First-principles data

cubic AgF<sub>3</sub> in Im-3, No. 204, point defect O<sub>i</sub><sup>0</sup>, supercell size: 32 atoms, chemical potential limit: F-rich; SevenNet-l3i5 (machine-learned potential) (remark: doubtful); formation energy E<sub>f</sub> 1.44 eV
trigonal Hf<sub>6</sub>VSb<sub>2</sub> in P31m, No. 157, point defect Vac<sub>Hf</sub><sup>0</sup> (14-fold site), 27-atom supercell, elemental reference states; r2SCAN+rVV10; formation energy E<sub>f</sub> 1.01 eV
triclinic SrI<sub>4</sub> in P-1, No. 2, point defect I<sub>i</sub><sup>0</sup>, supercell size: 30 atoms, chemical potential limit: I-rich; mBEEF (remark: doubtful: it includes the strain energy of another functional's geometry); formation energy E<sub>f</sub> 1.11 eV
NbMo7 in R-3m, neutral Nb vacancy, 32-atom cell, Mo-rich; r2SCAN+SOC (remark: doubtful: it includes the strain energy of another functional's geometry); formation energy E<sub>f</sub> 3.25 eV
Hg2Zn5S4Se3 in Cm, neutral Hg vacancy (next to 1 S and 3 Se), 42-atom cell, from the pure elements; DFT (r2SCAN); formation energy E<sub>f</sub> 1.30 eV
Cu2HgBr3I in Cm, neutral Br vacancy (site 2 of 2), 35-atom cell, from the pure elements; DFT (r2SCAN); formation energy E<sub>f</sub> 1.71 eV
orthorhombic TiTaCo<sub>4</sub>Pt<sub>2</sub> in Pmm2, No. 25, point defect V<sub>Co</sub><sup>0</sup> (site 3 of 4), 32-atom supercell, elemental reference states; r2SCAN+rVV10 (remark: doubtful); formation energy E<sub>f</sub> 2.21 eV
hexagonal TaMoRh<sub>3</sub>Co<sub>3</sub> in P-6m2, No. 187, point defect V<sub>Co</sub><sup>0</sup>, 24-atom supercell, elemental reference states; DFT (r2SCAN); formation energy E<sub>f</sub> 1.70 eV
Rh3Sn in P63/mmc, neutral Sn-on-Rh antisite, 24-atom cell, Sn-rich; PET-MAD-S 1.6 (machine-learned potential); formation energy E<sub>f</sub> -0.41 eV
tetragonal MgNb<sub>2</sub>Ir<sub>3</sub> in P4/mmm, No. 123, point defect Ir<sub>Mg</sub><sup>0</sup>, 24-atom supercell, elemental reference states; DFT (LDA) (remark: doubtful: it includes the strain energy of another functional's geometry); formation energy E<sub>f</sub> 2.24 eV
Cd₆SSeTe₄ in Cm, monoclinic, neutral tellurium vacancy (site 2 of 4), 24-atom supercell, referenced to the pure elements; hybrid DFT (HSE06) (remark: doubtful: it includes the strain energy of another functional's geometry); formation energy E<sub>f</sub> 2.67 eV
monoclinic ordered ZrS<sub>1.5</sub>Te<sub>0.5</sub> in C2/m, No. 12, point defect V<sub>S</sub><sup>0</sup> (site 1 of 3), 36-atom supercell, elemental reference states; HSE06+D3(BJ) (remark: doubtful: it includes the strain energy of another functional's geometry); formation energy E<sub>f</sub> 4.33 eV
SrHfO3 in R-3, neutral O vacancy, 30-atom cell, from the pure elements; DFT (r2SCAN); formation energy E<sub>f</sub> 7.01 eV
rhombohedral Zr<sub>2</sub>Ni<sub>3</sub>Sn<sub>2</sub> in R3m, No. 160, point defect V<sub>Sn</sub><sup>0</sup> (7-fold site), 28-atom supercell, elemental reference states; PET-OMAD-S (machine-learned potential); formation energy E<sub>f</sub> 2.59 eV
monoclinic CaMg<sub>5</sub>Se<sub>6</sub> in C2/m, No. 12, point defect V<sub>Mg</sub><sup>0</sup> (site 3 of 3), 36-atom supercell, elemental reference states; hybrid DFT (HSE06) (remark: doubtful: it includes the strain energy of another functional's geometry); formation energy E<sub>f</sub> 5.48 eV
tetragonal HfCoIn<sub>5</sub> in P4/mmm, No. 123, point defect V<sub>In</sub><sup>0</sup> (12-fold site), 28-atom supercell, elemental reference states; DFT (r2SCAN); formation energy E<sub>f</sub> 0.15 eV
monoclinic Mg<sub>3</sub>GaAlN<sub>4</sub> in Cc, No. 9, point defect V<sub>Ga</sub><sup>0</sup>, 36-atom supercell, elemental reference states; DFT (r2SCAN); formation energy E<sub>f</sub> 5.47 eV
Fe3PdNi4 in Pmma, neutral Fe vacancy (site 2 of 3), 32-atom cell, from the pure elements; MACE-MPA-0 (machine-learned potential); formation energy E<sub>f</sub> 1.57 eV
rhombohedral CaIn<sub>2</sub>PbCl<sub>6</sub> in R3, No. 146, point defect Xe<sub>i</sub><sup>0</sup>, 30-atom supercell, elemental reference states; DFT (PBEsol); formation energy E<sub>f</sub> 0.58 eV
monoclinic ordered Sn<sub>0.5</sub>Ge<sub>0.4</sub>Si<sub>0.1</sub> in Cm, No. 8, point defect V<sub>Sn</sub><sup>0</sup> (site 1 of 5), 30-atom supercell, elemental reference states; PET-OMat-S (machine-learned potential); formation energy E<sub>f</sub> 1.66 eV
CoPdAu2In in P3m1, neutral In vacancy, 30-atom cell, from the pure elements; r2SCAN+rVV10 (remark: doubtful: it includes the strain energy of another functional's geometry); formation energy E<sub>f</sub> 2.41 eV
orthorhombic Hf<sub>3</sub>N<sub>2</sub>O<sub>3</sub> in Cmc2<sub>1</sub>, No. 36, point defect V<sub>N</sub><sup>0</sup> (3-fold site), 32-atom supercell, elemental reference states; SevenNet-l3i5 (machine-learned potential); formation energy E<sub>f</sub> 4.38 eV
monoclinic Sn<sub>2</sub>Si<sub>4</sub>C<sub>3</sub>Ge<sub>3</sub> in Pm, No. 6, point defect Si<sub>Sn</sub><sup>0</sup> (next to 1 C), 24-atom supercell, elemental reference states; vdW-DF2 (remark: doubtful: it includes the strain energy of another functional's geometry); formation energy E<sub>f</sub> -1.53 eV
hexagonal TaNb<sub>2</sub>MoS<sub>8</sub> in P-6m2, No. 187, point defect Nb<sub>i</sub><sup>0</sup>, 48-atom supercell, elemental reference states; HSE06+D3(BJ) (remark: doubtful: it includes the strain energy of another functional's geometry); formation energy E<sub>f</sub> -2.81 eV
FePt12In3 in P4/mmm, neutral In-on-Pt antisite (site 5 of 5), 32-atom cell, from the pure elements; r2SCAN+rVV10 (remark: doubtful: it includes the strain energy of another functional's geometry); formation energy E<sub>f</sub> -0.73 eV
monoclinic Y<sub>6</sub>P<sub>5</sub>As in C2/m, No. 12, point defect V<sub>P</sub><sup>0</sup> (site 1 of 3), 36-atom supercell, elemental reference states; DFT (r2SCAN); formation energy E<sub>f</sub> 3.60 eV
monoclinic SnGeSi<sub>2</sub>O<sub>8</sub> in P2/m, No. 10, point defect V<sub>Si</sub><sup>0</sup>, 48-atom supercell, elemental reference states; DFT (r2SCAN); formation energy E<sub>f</sub> 14.57 eV
Sr3CaZn2 in P4/mmm, neutral Sr vacancy (14-fold site), 24-atom cell, from the pure elements; BLYP (remark: doubtful: it includes the strain energy of another functional's geometry); formation energy E<sub>f</sub> 1.73 eV
Mo6PtGa in Pm-3, neutral Ga-on-Mo antisite, 32-atom cell, from the pure elements; hybrid DFT (HSE06) (remark: doubtful: it includes the strain energy of another functional's geometry); formation energy E<sub>f</sub> 0.75 eV
TaNb6 in I4/mmm, neutral Ta-on-Nb antisite (site 2 of 3), 35-atom cell, Ta-rich; hybrid DFT (HSE06) (remark: doubtful: it includes the strain energy of another functional's geometry); formation energy E<sub>f</sub> -0.03 eV
monoclinic Ga<sub>3</sub>AlP<sub>2</sub>Sb<sub>2</sub> in C2, No. 5, point defect V<sub>Al</sub><sup>0</sup>, 32-atom supercell, elemental reference states; PET-OMat-S (machine-learned potential); formation energy E<sub>f</sub> 2.77 eV
monoclinic ordered GeS<sub>0.25</sub>Te<sub>0.75</sub> in Cm, No. 8, point defect O<sub>i</sub><sup>0</sup>, 32-atom supercell, elemental reference states; DFT (PBEsol); formation energy E<sub>f</sub> -0.67 eV